{"compound": "V_O+NH near the interface of amorphous Al2O3 on amorphous InGaZnO4", "system": "in the amorphous InGaZnO4, 0.7 Å away from interface 2", "method": "hybrid DFT (HSE06)", "remark": "one site in one model; shallow levels aren't counted; the passivant doesn't stay bonded at the defect; includes a wider rearrangement of the stack", "stable charge state q at EF = EV (amorphous InGaZnO4) [e]": 4, "most stable charge state when EF lies at the CBM of a-InGaZnO4 [e]": 0.00}
{"compound": "V_O+NH near the interface of amorphous SiO2 on amorphous InGaZnO4", "system": "in the amorphous InGaZnO4, 1.3 Å away from interface 1", "method": "HISS", "remark": "one site in one model; shallow levels aren't counted; the passivant doesn't stay bonded at the defect; includes a wider rearrangement of the stack", "stable charge state q at EF = EV (amorphous InGaZnO4) [e]": 4, "most stable charge state when EF lies at the CBM of a-InGaZnO4 [e]": 0.00}